Within DFT (PBEsol), Fe1 Nb1 Ni2 in I4/mmm, No. 139 is found to have a K0 of 220 GPa.

The (100) facet of Ag1 F2 Na1 in C2/m, No. 12 (8.2 Å film) was studied in HSE06 hybrid DFT, where its avg. NN distance rNN equals 2.093 Å, its vertical distance between the film's topmost and bottommost nuclei equals 6.464 Å and its shortest interatomic distance equals 2.038 Å.

Within DFT (PBEsol), the (001) facet of Ge2 Mo3 Si4 in I4/mmm, No. 139 (11.9 Å film) is found to have an E_surf of 2.63 J/m2.

Ti4Co3IrAs4 in P-43m was studied in r2SCAN meta-GGA, where its formation energy from the elements equals -0.89 eV atom⁻¹.

Pt substituting for V in Ni3V2O8 in Cmce (1 in 4) was studied in DFT (PBEsol) (remark: doubtful: the moment doesn't fit the electron count, so bands are partly filled on this k-mesh), where its net μ_spin per cell equals 8.877 μ_B and its maximum local spin moment equals 1.351 μ_B.

Mo1 W4 in I4/m, No. 87 was studied in rev-vdW-DF2, where its N(E) within ~0.4 eV of EF equals 0.528 states/eV per atom.

Within HSE06 hybrid DFT, the (001) facet of N4 Ta1 Zr4 in I4/m, No. 87 (4.6 Å film) is found to have a N(E) within ~0.2 eV of EF of 0.354 states/eV per atom.

Within DFT-LDA, a neutral missing titanium atom (next to 1 Al, 1 Nb, 8 Ru and 4 Ti) in Al1 Nb2 Ru6 Ti3 in Pmm2, No. 25 (24-atom cell) (remark: doubtful: the average over energy may be far from the value at the Fermi level itself, and can even change the other way) is found to have a N(E) within ~0.4 eV of EF of 0.393 states/eV per atom.